Calculated properties

Ru(0001) (clean), band of the skeletal bend at Ru bonded to C and 9 Ru (mixed with the skeletal bend at CH2 bonded to C and three Ru; antisymmetric Ru-C stretch of CH2 bonded to C and three Ru; one mode per cell) at the reacting site before the step Et* → CH2=CH2* + H* (earlier: Et is adsorbed alone), 1.0 nm² cell | r2SCAN+rVV10 | band composition (share of the assigned motion): 38 %
amorphous SiO2 with 4.1 OH/nm², band of the torsion of CH3 bonded to N (mixed with the antisymmetric Hf-N stretch of N bonded to two C and Hf; rock of CH3 bonded to N; one mode per cell) at the reacting site before the step O-H* + O-Hf(C5H5)(NMe2)2* → (O)2Hf(C5H5)(NMe2)* + HNMe2 (earlier: HfCp(NMe2)3 binds at O-H and loses NMe2 as HNMe2), 1.5 nm² cell | r2SCAN+rVV10 (remark: one small patch, and a learned potential made the glass) | band composition (share of the assigned motion): 49 %
hydroxylated m-HfO2(-111) (2.3 terminal OH and 2.3 μ-OH per nm²), band of the torsion of OH bonded to Hf (mixed with the Hf-O stretch of OH bonded to Hf; one mode per cell) at the reacting site before the step OH* + MeSO3H → O3SMe* + H2O, 1.3 nm² cell | r2SCAN+rVV10 | band composition (share of the assigned motion): 62 %
bare Ir(111), band of the skeletal bend at CH bonded to two C and Ir (mixed with the skeletal bend at Ir bonded to two C and 9 Ir; bend of CH bonded to two C and Ir; the highest in wavenumber of 3 such; 2 modes per cell) at the reacting site before the step C5H5* + H* → CpH (earlier: CpH dissociates at a bond to H), 1.0 nm² cell | r2SCAN+rVV10 | band composition (share of the assigned motion): 59 %
β-phase Si3N4 (0001) surface with areal densities of 6.0 NH2/nm² and 6.0 NH/nm², band of the wag of NH2 bonded to Hf and Si (the lower in wavenumber of 2 such; one mode per cell) at the reacting site after the step N-HfCl2(NH2)* + NH3 → N-HfCl(NH2)2* + HCl (earlier: HfCl4 binds at N-H and loses Cl as HCl, then NH3 replaces the grafted group's Cl with NH2, releasing HCl), 1.5 nm² cell | r2SCAN+rVV10 (remark: the product may have lower forms) | band composition (share of the assigned motion): 50 %
dimerized Si(100) slab (2×1 reconstruction, one terminal H per dimer atom), band of the wag of H bonded to two B (mixed with the motion of the slab's own bonds; Si-B stretch of BH bonded to B and Si; the lower in wavenumber of 2 such; one mode per cell) at the reacting site after the step Si-H* + B2H6 → Si-B2H5* + H2, 1.2 nm² cell | r2SCAN+rVV10 (remark: the product may have lower forms) | band composition (share of the assigned motion): 37 %
hydroxyl-terminated α-Al2O3(0001) (15.3 μ-OH/nm²), band of the bend of OH bonded to two Al and Ru (the lower in wavenumber of 2 such; one mode per cell) at the reacting site after the step Ru(dmbd)(CO)3 → Ru(dmbd)(CO)2* + CO (dmbd = 2,3-dimethylbutadiene), 1.4 nm² cell | r2SCAN+rVV10 (remark: the product may have lower forms) | band composition (share of the assigned motion): 76 %
amorphous InGaZnO4 with 6.9 OH per nm², band of the rock of CH3 bonded to Al (the higher in wavenumber of 2 such; 2 modes per cell) at the reacting site after the step O-H* + AlMe3 → O-AlMe2* + CH4, 1.2 nm² cell | r2SCAN+rVV10 (remark: one small patch, and a learned potential made the glass; the product may have lower forms) | band composition (share of the assigned motion): 65 %